r²SCAN predicts that N on O's site near the interface of amorphous HfO2 on amorphous InGaZn4O7 (1.7 Å into the amorphous HfO2 from interface 2, at a site bonded to 3 Hf) (remark: one site in one model; one charge is only metastable; the same calculation in HSE06 missed its lab check) has a (+1/0) charge transition level above the VBM of amorphous InGaZn4O7 of 1.50 eV.